Calculated properties

orthorhombic K2AuBrCl3 (space group Amm2) by MACE-MPA-0 (machine-learned potential) => modulus of rigidity (Hill average) 6.20 GPa, E_Hill 15.95 GPa, Γ-point frequency of the computational cell's topmost phonon branch 250.3 cm⁻¹, alloy formation enthalpy from the P4/mmm parent compounds K2AuBr4 and K2AuCl4 1.368 meV per atom, Poisson's ratio (Hill) 0.286, longitudinal sound velocity v_l (polycrystalline) 2.496 km s⁻¹
orthorhombic Li4CuNBrCl (space group Imm2) by PBEsol => modulus of rigidity (Hill average) 20.80 GPa, E_Hill 52.87 GPa, Γ-point frequency of the computational cell's topmost phonon branch 785.0 cm⁻¹, alloy formation enthalpy from the Immm parent compounds Li4CuNBr2 and Li4CuNCl2 3.522 meV per atom, Poisson's ratio (Hill) 0.271, longitudinal sound velocity v_l (polycrystalline) 4.822 km s⁻¹
tetragonal Al2CS (space group P-4m2) by PET-OMAD-S+D3(BJ) (machine-learned potential) => modulus of rigidity (Hill average) 63.62 GPa, E_Hill 162.4 GPa, elastic constant C11 244.7 GPa, elastic constant C12 29.56 GPa, elastic constant C13 88.30 GPa, elastic constant C33 186.4 GPa
La6Tl4AlGa (space group C2/m) by PET-OMat-S (machine-learned potential) => modulus of rigidity (Hill average) 14.19 GPa, E_Hill 38.65 GPa, Γ-point frequency of the computational cell's topmost phonon branch 181.3 cm⁻¹, alloy formation enthalpy from the P-3m1 parent compounds La3Tl2Ga and La3Tl2Al -0.156 meV per atom, Poisson's ratio (Hill) 0.362, longitudinal sound velocity v_l (polycrystalline) 2.870 km s⁻¹
monoclinic CuAl2Se3Cl (space group Cm) by PBEsol => modulus of rigidity (Hill average) 18.30 GPa, E_Hill 46.48 GPa, Poisson's ratio (Hill) 0.270, longitudinal sound velocity v_l (polycrystalline) 3.844 km s⁻¹, polycrystalline shear wave velocity 2.157 km s⁻¹
HfTiSe4 (space group Pmn21) by PBEsol => modulus of rigidity (Hill average) 30.52 GPa, E_Hill 72.48 GPa, Γ-point frequency of the computational cell's topmost phonon branch 257.6 cm⁻¹, Poisson's ratio (Hill) 0.188, longitudinal sound velocity v_l (polycrystalline) 3.535 km s⁻¹, polycrystalline shear wave velocity 2.192 km s⁻¹
trigonal Ta2Ti4C3N3 (space group P3m1) by MACE-MPA-0 (machine-learned potential) => modulus of rigidity (Hill average) 159.0 GPa, E_Hill 396.9 GPa, elastic constant C11 552.1 GPa, elastic constant C12 169.1 GPa, elastic constant C13 122.5 GPa, elastic constant C33 447.2 GPa
trigonal CaMg2P2O8 (space group P-3) by PBEsol => modulus of rigidity (Hill average) 30.47 GPa, E_Hill 81.85 GPa, elastic constant C11 135.7 GPa, elastic constant C12 60.76 GPa, elastic constant C13 65.94 GPa
monoclinic CaMnS2O8 (space group C2/m) by MACE-MPA-0 (machine-learned potential) => modulus of rigidity (Hill average) 30.78 GPa, E_Hill 78.21 GPa, Poisson's ratio (Hill) 0.270, longitudinal sound velocity v_l (polycrystalline) 5.798 km s⁻¹, polycrystalline shear wave velocity 3.252 km s⁻¹, Debye temperature Θ_D from the average sound velocity 450.9 K
InAl3N3P (space group Pm) by PBEsol => modulus of rigidity (Hill average) 68.73 GPa, E_Hill 177.4 GPa, Poisson's ratio (Hill) 0.291, empirical-model Hv 10.38 GPa, longitudinal sound velocity v_l (polycrystalline) 7.566 km s⁻¹, polycrystalline shear wave velocity 4.109 km s⁻¹
Ra2SrSeS2 (space group C2/c) by PET-MAD-S 1.6+D3(BJ) (machine-learned potential) => modulus of rigidity (Hill average) 23.71 GPa, E_Hill 60.91 GPa, Γ-point frequency of the computational cell's topmost phonon branch 236.6 cm⁻¹, alloy formation enthalpy from the Immm parent compounds Ra2SrS3 and Ra2SrSe3 6.344 meV per atom, Poisson's ratio (Hill) 0.285, longitudinal sound velocity v_l (polycrystalline) 3.753 km s⁻¹
tetragonal TiNb2Fe2Pd (space group I4mm) by MACE-MPA-0 (machine-learned potential) => modulus of rigidity (Hill average) 41.60 GPa, E_Hill 115.3 GPa, Γ-point frequency of the computational cell's topmost phonon branch 281.9 cm⁻¹, alloy formation enthalpy from the P4/mmm parent compounds Ti3Fe2Pd and Nb3Fe2Pd -4.621 meV per atom, Poisson's ratio (Hill) 0.385, longitudinal sound velocity v_l (polycrystalline) 5.139 km s⁻¹